DFT results

Crystal & Symmetry & System & Method & Remark & Result \\
\hline
Sn5GeSi3C & Cm & at 1 GPa & PBEsol & - & lowest zone-centre optic mode frequency (negative when imaginary) 48.38 cm^-1 \\
Cs2LiRhCl6 & P-3m1 & - & r2SCAN & - & unit-cell edge length a 7.219 Å; lattice parameter c 6.057 Å; density 3.574 g cm⁻³; mean nearest-neighbor separation 2.630 Å \\
MgNi2B2 & I4/mmm & - & TM & - & density of states N(E) averaged over approximately EF ± 0.2 eV 0.536 states/eV per atom \\
BiBr3 & C2/m & +0.5% biaxial strain in the (001) plane & r2SCAN+SOC & - & calculated electronic band gap 2.15 eV \\
CdNi2Si2 & I4/mmm & - & HSE06 & - & calculated electronic band gap 0.00 eV \\
BiSb3Se4Te2 & Cm & - & r2SCAN+D3(BJ) & - & effective mass of electrons 0.38 m0 \\
Heusler Fe2GaV & - & (001)-plane biaxial strain: -0.75% & HSE06 & - & lowest zone-centre optic mode frequency (negative when imaginary) 227.8 cm^-1 \\
L12 Ni3Fe & Pm-3m & +1.2% biaxial strain in the (001) plane & PBEsol & - & lowest zone-centre optic mode frequency (negative when imaginary) 195.4 cm^-1 \\
8H-SiC & P6_3mc & [0001] axis strained uniaxially by +1.5% & GFN1-xTB (tight binding) & - & energy relative to the unstrained structure 3.265 meV per atom; uniaxial stress σ (positive in tension) 6.150 GPa \\
SrSnN2O8 & C2/m & - & SevenNet-l3i5 (machine-learned potential) & - & atomic volume 12.6 Å³ per atom \\
WMo2C3 & Amm2 & - & r2SCAN+rVV10 & doubtful: it includes the strain energy of another functional's geometry & ΔHf -0.22 eV/atom \\
MgCd2Zn3O6 & R3 & - & HISS & - & calculated electronic band gap 3.14 eV \\
Hf2CSn & R3m & - & r2SCAN & - & phonon contribution to the basal-plane electrical resistivity at 300 K 10.65 μΩ·cm; phonon-limited resistivity along the c axis at 300 K 35.81 μΩ·cm; λe-ph 0.333; electronic mean free path at T = 300 K 11.21 nm \\
Sb4Se4BrCl3 & P3m1 & [1-100] axis strained uniaxially by -2.4% & r2SCAN+D3(BJ) & - & lowest zone-centre optic mode frequency (negative when imaginary) 24.13 cm^-1 \\
Na2TiCl6 & P-3m1 & - & RS-DDH & - & calculated electronic band gap 4.66 eV \\
KHBr2 & R-3m & - & PBEsol & - & lowest zone-centre optic mode frequency (negative when imaginary) 53.66 cm^-1; average electronic part of the relative permittivity 2.404; long-wavelength refractive index n∞ averaged over polarisation directions 1.551; signed birefringence (nε − nω) 0.267 \\
PoAlGaTe4 & I-4 & - & PBEsol & without LO-TO splitting & highest phonon wavenumber at q = 0 (without LO–TO splitting) 316 cm^-1 \\
SnPbGe2CSi3 & Pm & - & PBEsol & - & average bond length from Ge to its 4 closest atoms 2.506 Å; average bond length from C to its 4 closest atoms 2.126 Å \\
Ta2Mo2CN & P-3m1 & - & vdW-DF3-opt1 & - & density of states N(E) averaged over approximately EF ± 0.2 eV 0.565 states/eV per atom \\
HgZn3S4 & Cm & at p = 1 GPa & LDA & - & atomic volume 20.1 Å³ per atom \\
WC-type NbN & - & [11-20]–[1-100] shear strain: +4.5% & LDA & - & density of states N(E) averaged over approximately EF ± 0.2 eV 0.112 states/eV per atom \\
Ta3NbNi2 & Amm2 & - & PBEsol & - & atomic volume 15.1 Å³ per atom \\
Sr2HgO3 & R-3m & - & MACE-MPA-0 (machine-learned potential) & - & ΔHf -2.17 eV/atom \\
Pb5SnTe6 & C2/m & (100)-plane biaxial strain: +2.25% & PBEsol & - & lowest zone-centre optic mode frequency (negative when imaginary) 15.05 cm^-1 \\